Calculated properties

* FeSeS (Pbca), (011) slab, no spin: r2SCAN+rVV10 surface energy per unit area 1.36 J/m2
* Zn5Ga12O2N14 (Imm2): HSEsol ρ 5.43 g/cm3, ΔE vs. competing phases 89 meV atom⁻¹
* CaIn2O4 (Fd-3m): r²SCAN r2SCAN-BTE phonon thermal conductivity at 300 K, maximised over all directions 14.71 W/m·K
* PmMgGe (I4/mmm): r²SCAN (remark: 4f levels left out) calculated energy band gap 0.00 eV
* AgInAl$_{4}$Te$_{8}$ (C2): strained cells' stresses (r2SCAN+rVV10) longitudinal elastic constant c$_{l}$ (input to AMSET) 58 GPa
* Ge6W8Mo3As6Te5Se2S15 (P3): Boltzmann equation in r2SCAN+rVV10 Wigner coherence term as a fraction of the total lattice thermal conductivity at 300 K (r2SCAN, Boltzmann transport) 2.00 %, r2SCAN BTE mode-averaged phonon linewidth normalized by frequency at 300 K 0.30 %, direction-averaged lattice thermal conductivity κ$_{L}$ at 300 K from dispersion-corrected r2SCAN 33.7 W/m·K
* DyMg$_{3}$ (Fm$\bar{3}$m): r²SCAN K$_{0}$ 43 GPa
* B$_{2}$AsP (I$\bar{4}$2d), temperature: 300: r²SCAN r2SCAN-BTE phonon thermal conductivity at 300 K, maximised over all directions 258.02 W/m·K, isotropic average of the lattice thermal conductivity tensor at 300 K without isotopic disorder (phonon Boltzmann equation, r2SCAN meta-GGA) 268.93 W/m·K, τ$_{4ph}$⁻¹/τ$_{tot}$⁻¹ for heat-carrying modes (r2SCAN-BTE, T = 300 K) 3.2 %, cutoff MFP giving half of the total lattice thermal conductivity at 300 K by the BTE with the r2SCAN meta-GGA 731.9 nm, lattice contribution to the thermal conductivity along a at 300 K (Boltzmann transport, r2SCAN functional) 257.85 W/m·K, lattice contribution to the thermal conductivity along b at 300 K (Boltzmann transport, r2SCAN meta-GGA) 257.85 W/m·K